crystal, symmetry, method, result
In6 La1 Ni3, "Pmmn, No. 59", "r²SCAN, with independent particles", imaginary refractive index k of the film at 193 nm 2.18; n_film(193 nm) 0.88
Ge2 Li1 O6 Sc1, "P21/c, No. 14", "r²SCAN with the gap of HSE06, with independent particles", imaginary refractive index k of the film at 193 nm 0.14; n_film(193 nm) 2.27
Ga2 O4 V1, "Imma, No. 74", "r²SCAN+U, with independent particles", imaginary refractive index k of the film at 193 nm 0.38; n_film(193 nm) 2.28
GaSn2Bi, Fm-3m, "r²SCAN+rVV10, with independent particles", imaginary refractive index k of the film at 193 nm 2.06; n_film(193 nm) 0.32
Ba1 Dy2 Ni1 O5, "Immm, No. 71", "r²SCAN+U with the gap of HSE06, with independent particles", imaginary refractive index k of the film at 193 nm 0.41; n_film(193 nm) 2.43
Ag1 In5 La1, "P4/mmm, No. 123", "r²SCAN+rVV10, with independent particles", imaginary refractive index k of the film at 193 nm 1.90; n_film(193 nm) 0.64; thickness for OD 3 at 193 nm 61 nm
Al5 Pd2 Sr1, "P4mm, No. 99", "r²SCAN, with independent particles", imaginary refractive index k of the film at 193 nm 1.55; n_film(193 nm) 0.93; thickness for OD 3 at 193 nm 73 nm
Ni1 Sc1, "Pm-3m, No. 221", "r²SCAN, with independent particles", imaginary refractive index k of the film at 193 nm 1.88; n_film(193 nm) 0.85
Ni2 Sb2 Sr1, "I4/mmm, No. 139", "r²SCAN, with independent particles", imaginary refractive index k of the film at 193 nm 2.05; n_film(193 nm) 1.89
FePd5, Cmmm, "r²SCAN, with independent particles", imaginary refractive index k of the film at 193 nm 1.63; n_film(193 nm) 0.93
ordered Sr0.5Ca1.5Si, "P21/m, No. 11", "r²SCAN with the gap of HSE06, with independent particles", imaginary refractive index k of the film at 193 nm 1.49; n_film(193 nm) 1.14
Al2 Tb1, "Fd-3m, No. 227", "r²SCAN, with independent particles", imaginary refractive index k of the film at 193 nm 2.37; n_film(193 nm) 0.77
Cr6 Ge6 Tb1, "Amm2, No. 38", "r²SCAN, with independent particles", imaginary refractive index k of the film at 193 nm 2.52; n_film(193 nm) 1.56
Be2 Ca3 Ge4, "C2/m, No. 12", "r²SCAN, with independent particles", imaginary refractive index k of the film at 193 nm 2.00; n_film(193 nm) 1.38
Bi1 Mg14 Zn1, "P-6m2, No. 187", "r²SCAN, with independent particles", imaginary refractive index k of the film at 193 nm 1.54; n_film(193 nm) 0.15
Mn3 P6 Pd20, "Fm-3m, No. 225", "r²SCAN, with independent particles", imaginary refractive index k of the film at 193 nm 1.43; n_film(193 nm) 1.51